hybrid DFT (HSE06) gives a Bi-for-Zn substitution in ordered ZnSe₀.₂₅S₀.₇₅ (P4̄3m, no. 215) (alloy with an ordered atomic arrangement) a nearest-neighbour distance dNN of Bi (neighbour: S), charge +1 of 2.67 Å, a bismuth displacement from the lattice site in the +1 charge state of 0.13 Å, a nearest-neighbour distance dNN of Bi (neighbour: S), charge 0 of 2.66 Å, a bismuth displacement from the lattice site in the 0 charge state of 0.63 Å, a nearest-neighbour distance dNN of Bi (neighbour: S), charge -1 of 2.69 Å and a bismuth displacement from the lattice site in the -1 charge state of 0.74 Å. PBEsol ΔSCF on r²SCAN+rVV10 geometries gives an As atom (bonded to 3 H, and to Al of the surface) of intact adsorbed AsH3 on bare AlN(10-10) (coverage 1.08 per nm²) (remark: not checked against measurements; at best metastable, as a reacted form is lower) an As 3d5/2 chemical shift referenced to the arsenic atom bonded to 3 H in the free AsH₃ molecule of -0.56 eV. DFT (r2SCAN) predicts that an In atom (bonded to 6 O at 2.07 to 2.51 Å) in amorphous 4:1:1 indium-gallium-zinc oxide (melt-quench model no. 7, without defects) (remark: such values missed their lab check, which had only other elements; a learned potential made the glass; the sign means little, as η is near 1) has a ¹¹⁵In NQCC (C_Q) of 93 MHz and a quadrupolar asymmetry of 0.95. DD-r²SCAN gives antisite Si on the C sublattice in 3C-silicon carbide (F4̄3m, no. 216) (M_tot = 1 μ_B at q = +1, M_tot = 0 μ_B at q = 0) (remark: such values missed their lab check) an emission linewidth at 0 K for electron capture by the +1 charge state of 0.43 eV. HISS predicts that interstitial O in amorphous Ga-Zn oxide (Ga:Zn = 1:2) (at a site where it rests at charge 0 as a peroxide ion, with O bonded to Zn at 1.97 Å, Ga at 2.21 Å, Zn at 2.24 Å, and O bonded to Zn at 1.93 Å, Zn at 2.00 Å) (remark: a learned potential made the glass; not checked against measurements, and a related check on crystals missed; a single hole may be bound too weakly; one site in one model; includes a lasting rearrangement of the glass; a lower form of another sort isn't counted) has an effective correlation energy U of -1.41 eV. rev-vdW-DF2 gives the band of the antisymmetric Ru-C stretch of C bonded to O and Ru (one mode per cell) at the reacting site before the step O-Ru(C5H5)(CO)2* + H2O → O-Ru(OH)(CO)2* + CpH (earlier: RuCpEt(CO)2 binds at O-H and loses Et as C2H6) on α-cristobalite SiO₂(101) surface with 4.9 single silanol groups per nm² (slab model with a cell area of 1.6 nm²) (remark: such values missed their lab check in r2SCAN+rVV10) a harmonic normal-mode frequency of 490 1/cm. HSE06 ΔSCF on r²SCAN+rVV10 geometries predicts that an N atom (in C2H6N; bonded to 2 C, and to Ga of the surface) of reacted ZrCp(NMe2)3 (split into C9H17N2Zr (on O and Zn) and C2H6N (on Ga)) on bare a-InGaZnO₄ (adsorbed at a surface density of 0.86 × 10¹⁴ per cm²) (remark: not checked against measurements; one small patch, and a learned potential made the glass; other products may be lower) has a N 1s core-level shift (CLS) vs. gas-phase CpZr(NMe2)3 N bonded to 2 C and Zr, mean of 3 alike atoms of 1.08 eV. HSE06+D3(BJ) predicts that an O vacancy near the interface of amorphous Al₂O₃ on monolayer WSe₂ (4.9 Å inside amorphous Al₂O₃ from interface 2, site coordinated by 3 Al, Fermi level at the valence band maximum of single-layer WSe₂, relative to O₂ molecules) (remark: one site in one model; not checked against measurements) has a formation energy (q = +1) of 5.28 eV and a formation energy (q = 0) of 5.87 eV. LAK on r²SCAN geometries gives an O atom (bonded to 2 In and 2 Zn; 3.47 Å from the defect) at interstitial H (charge +1; as a hydroxyl; nearest metals Zn at 2.4 Å, Zn at 2.5 Å, Zn at 2.6 Å, Ga at 2.9 Å and Zn at 3.2 Å) in amorphous 2:1:3 indium-gallium-zinc oxide (remark: such values missed their lab check; a learned potential made the glass; includes a lasting rearrangement of the glass; the sign means little, as η is near 1) an oxygen-17 quadrupolar coupling C_Q of -2.16 MHz. PBE0-D3(BJ)//ωB97X-D3(BJ) gives gaseous Co(EtCp)F (name: (ethylcyclopentadienyl)fluorocobalt) (remark: not checked against measurements) a vertical ionization energy of 8.30 eV, a vertical EA of 1.01 eV, an adiabatic electron affinity (EA_a) of 1.14 eV and a vertical detachment energy of the anion of 1.19 eV. transition-state theory on RPBE//r²SCAN+rVV10 gives the reaction N-SiH2(NEt2)* + NH2 → N-SiH2(NEtCHMe)* + NH3 (hydrogen abstraction by a radical; following N-H* + SiH2(NEt2)2 → N-SiH2(NEt2)* + HNEt2; the grafted Si is bonded to one NH of the surface) on β-Si₃N₄(0001) slab with 6.0 NH₂ and 6.0 NH surface sites per nm² (computational cell spanning 1.50 nm^2) (remark: not checked against measurements) a decadic logarithm of the rate of passage over the barrier (s⁻¹ per empty site) starting from gas at 1 Torr and 100 °C of 4.4, a decadic logarithm of the rate of passage over the barrier (s⁻¹ per empty site) starting from gas at 1 Torr and 200 °C of 4.3, a decadic logarithm of the rate of passage over the barrier (s⁻¹ per empty site) starting from gas at 1 Torr and 300 °C of 4.2 and a decadic logarithm of the rate of passage over the barrier (s⁻¹ per empty site) starting from gas at 1 Torr and 400 °C of 4.2. rev-vdW-DF2 gives (CH₃)₂NNH₂ on the (0001) surface of cobalt a d_min(N–Co), adsorbate N to surface Co of 2.06 Å, a d_max(C-N) within the adsorbate of 1.48 Å and a N-N bond length of the adsorbed species of 1.49 Å. RPBE on rescaled r²SCAN geometries (VASP) predicts that Nb replacing Al at the coherent twin interface with (111) twin plane in scandium trialuminide (Pm3̄m, no. 221) (mirror-type twin boundary, with respect to the same species on its bulk site) (remark: not checked against measurements; the reference site may not be converged) has a site energy ΔE with a coordination shell of 8 Al and 4 Sc, 0.0 Å from the central plane of the planar defect of -0.027 eV and a site energy ΔE with a coordination shell of 8 Al and 4 Sc, 2.3 Å from the central plane of the planar defect of -0.049 eV. RPBE//rev-vdW-DF2 gives the reaction Hf(cyclo[CCHCHCHCH])CpCl* → Hf(cyclo[CCHCHCHCH])Cl* + (Cp)* on Hf/N-terminated HfN(100) (remark: this method puts whole depositions too far uphill) a reaction energy with each species adsorbed separately of 0.04 eV. hybrid DFT (HSE06) gives Nb on Zr's site in ZrO2 (Pca21) (remark: less sure for a partly filled d or f shell; a charge may not be stable; an unsure finite-size correction; the carriers may be the host's own; the host's gap may be too narrow; this method missed its lab check) a (-4/-5) CTL above the VBM of 5.38 eV and a (-4/-5) CTL below the CBM of 0.15 eV. DFT (r2SCAN) predicts that a Si–vacancy defect pair (Si_Hf–V_O) in hafnon (hafnium silicate) (lowest-energy configuration for each charge state) (remark: the supercell may bias an open shell's anisotropy; not checked against measurements) has a linear strain dependence of the formation energy under in-plane biaxial tension on (001), defect charge -1, Fermi level pinned at the valence band edge of 39 meV/%, a strain sensitivity of the defect formation energy under [100] uniaxial tensile stress, signed minimum over orientations (q = -1, Fermi level at VBM) of -12 meV/% and a max. dE_f/dε over orientations (uniaxial stress ∥ [100], tensile ε > 0, q = -1, EF = E_VBM) of 49 meV/%. PBEsol on HSE06 geometries predicts that a Mn-for-B substitution in zincblende boron nitride (q = -1, S = 5/2, approximately Td symmetry) has a spin population summed over all B atoms of 0.37 electrons, a spin population summed over all Mn atoms of 3.88 electrons and a spin population summed over all N atoms of 0.75 electrons. ωB97M-V//ωB97X-D3(BJ) predicts that the gas-phase dissociation Sn(OEt)4 → Sn(OEt)3 + OEt (remark: not checked against measurements; a structure keeps a stray imaginary mode) has a bond dissociation energy at 0 K of 3.17 eV. DFT (r2SCAN) gives the oxygen vacancy with 2 neighboring O replaced by 2 N near the interface between amorphous SiO₂ and amorphous InGaZnO₄ (model 2) (0.5 Å into the a-InGaZnO₄ from interface 2) (remark: one site in one model; a metastable level in HSE06; the glass itself may hold the carrier; involves a charge at which two N have bonded as N2 or its anion; the defect moves or rebonds away from this site; includes a wider rearrangement of the stack; an unsure charge correction; the same calculation in HSE06 missed its lab check) a (+2/+1) charge transition level above the VBM of amorphous InGaZnO₄ of 1.34 eV. r²SCAN-D4/SMD//B3LYP-D4 gives the Ge(SiH₃)₂(OH)-SiH₃ + ClO⁻ reaction in aqueous solution (Ge–Si bond oxidation, SiGe cluster model) (3 extra explicit H2O, [etchant] = 1 M, multistep oxidation pathway) (remark: this method missed its lab check; only the oxidant's O transfer was searched, and its Cl transfer may be much faster; ωB97M-V's barriers for Ge and SiGe are far above those from measured etch rates) a maximum Gibbs energy rise from the reactants or any minimum to a later transition state at 25 °C of 33.9 kJ mol⁻¹ and a log10 k (Eyring, per bond, k in s⁻¹, 25 °C, 1 M etchant) of 6.9. HISS predicts that a Ge dangling bond (backed by two Si and one Ge) with added NH2 near the interface of SiO2 on relaxed Si0.5Ge0.5(001) (0.9 Å into the Si0.5Ge0.5 from interface 1) (remark: one site in one model; one charge is only metastable; a lower structure may be missing; the passivant also bonds to other atoms; its rebonding leaves an atom further out short of a bond; the same calculation in HSE06 missed its lab check) has an E(+2/+1) − EV, with EV of Si₀.₅Ge₀.₅ of -0.17 eV. harmonic transition-state theory on RPBE//rev-vdW-DF2 predicts that F loss from MoF₆* to give MoF₅* and F* on the Si-terminated (110) facet of Mo₃Si already carrying 7.4 Cl adatoms per nm² (periodic surface cell of 1.35 square nanometres) (remark: the layer rearranges into a higher form than its reference, and a lower one may exist; may be too fast, as any rise to the separated fragments isn't counted; the reactant is unbound in this method, so this means little) has a log₁₀ of the forward rate constant kf (s⁻¹) at 200 °C of 12.5, a log₁₀ of the forward rate constant kf (s⁻¹) at 300 °C of 12.5 and a log₁₀ of the forward rate constant kf (s⁻¹) at 400 °C of 12.5. PBEsol on r²SCAN geometries predicts that K impurity in ditungsten carbide (P3̄1m, no. 162) (element-rich limits at μi = μi(pure element) or where a vacancy formation energy reaches zero, other compounds neglected) (remark: the same calculation in r2SCAN missed its lab check) has an activation energy for W-vacancy-mediated diffusion at equilibrium under W-rich conditions, referenced to the most stable site of 4.72 eV and an equilibrium Ea for W-vacancy-assisted diffusion from the ground-state site, C-rich of 4.61 eV. DD-PBE0 on HSE06 geometries gives a Cl–Zn defect pair (Cl_O–Zn_Al) in α-alumina (charge +1, spin 1/2, about C1 symmetry, nucleus: Zn with 3 O at 1.84 to 1.90 Å and 1 Cl at 2.41 Å, part of the defect, 2.77 Å from the atom with the most spin) (remark: the isotropic part lacks core polarization) a ⁶⁷Zn Fermi contact parameter a of -3.13 MHz and a b(⁶⁷Zn) (hyperfine convention A∥ = a + 2b) of 0.55 MHz. DFT (r2SCAN) gives Ti-doped Ge (Fd-3m, 3.12 at.% substitutional Ti, 1.4×10²¹ cm⁻³) (non-SOC calculation, ordered array of neutral impurities, host at its undoped r2SCAN lattice constants, conduction band edge defined at L) (remark: not checked against measurements) an energy shift on doping of the lowest component of the split conduction band minimum of 0.056 eV, a spectral weight of the lowest sublevel of the split CBM of 65 %, a shift of the second-lowest split CBM level upon doping of 0.537 eV, an unfolded spectral weight of the second-lowest component of the split conduction band minimum of 10 %, a dopant-induced energy shift of the third-lowest level arising from conduction-band-edge splitting of 1.523 eV and a weight of the third-lowest level split from the CBM of 9 %. PBEsol on r²SCAN geometries gives Fe on N's site in TaN (P-6m2) (remark: not checked against measurements; may not be converged with the cell's size) a solution energy of Fe relative to bulk Fe and N₂ of 9.05 eV. DFT (r2SCAN) predicts that an In atom (bonded to 4 O; 3.14 Å from the defect) at interstitial H (charge -1; as a hydroxyl; nearest metals Zn at 2.6 Å, In at 2.7 Å, In at 3.0 Å, In at 3.1 Å and In at 3.1 Å) in amorphous 2:1:1 indium-gallium-zinc oxide (remark: not checked against measurements; a learned potential made the glass; metals trap two of the electrons, and in HSE06 such forms are almost never as stable as charge +1; includes a lasting rearrangement of the glass; without the cell's charged background, about 0.2 eV higher per unit of positive charge; with the core hole its sign may differ) has an initial-state chemical shift of the In 1s binding energy from its mean in the defect-free film of 0.47 eV and an In 1s BE shift (initial state only, same atom, defective minus pristine) of 0.02 eV. RPBE predicts that B diffusion along the coincidence interface of Mo(110) with Ti-terminated TiN(111) (matched at 14:13 surface cells, rotated by 0.8°, TiN strained by 0.2% and -2.7%) (remark: the same calculation in r2SCAN missed its lab check; an idealized interface) has an E_seg relative to the most stable bulk Mo site (negative = bound) of -1.73 eV. ωB97M-V/C-PCM//B3LYP-D4 gives the oxidation of the Ge-Si bond in the SiGe cluster model GeH(SiH₃)₂-SiH₃ by aqueous peracetic acid (etchant conc. 1 M, single-step oxidation, 3 added explicit H₂O) (remark: this method missed its lab check) a free-energy barrier relative to infinitely separated reactants, Ge-O forms, Si-O forms, Ge-Si breaks, O-O breaks, 4 H transfers, 25 °C of 121.5 kJ mol⁻¹. r²SCAN+rVV10 predicts that the reaction Ga* + F* + SiBr4(g) → GaBr* + SiFBr3(g) at a top Ga atom (originally bonded to 3 N and 3 F) on GaN(0001), with three F for every four top Ga atoms (1.40 nm² cell) (remark: not checked against measurements; the polar slab has an unscreened field) has a reaction energy of the ligand's uptake of -1.24 eV. HSE06 ΔSCF on r²SCAN+rVV10 geometries gives a Zr atom (in C6H18N3Zr; bonded to 3 N, and to 2 O of the surface) of the adsorbed product of the step O-H* + Zr(NMe2)4 → O-Zr(NMe2)3* + HNMe2 on HfO₂(1̄11) (monoclinic, hydroxylated, 2.3 terminal OH + 2.3 bridging OH + 2.3 H₂O per nm²) (adsorbed at a surface density of 0.76 × 10¹⁴ per cm²) (remark: its lab check passed, but had no case like this; its calibration, in a metal, may not carry over; the product may have lower forms; less sure for a transition metal in a compound) an EB(Zr 3d5/2) (adsorbate-free surface E_vac = 0, calibrated to one experimental line) of 185.95 eV. hybrid DFT (HSE06) gives the Ta interstitial in ordered AlSb₀.₇₅As₀.₂₅ (P4̄3m, no. 215) (alloy with an ordered atomic arrangement) a nearest-neighbour distance dNN of Ta (neighbour: Al), charge +2 of 2.81 Å.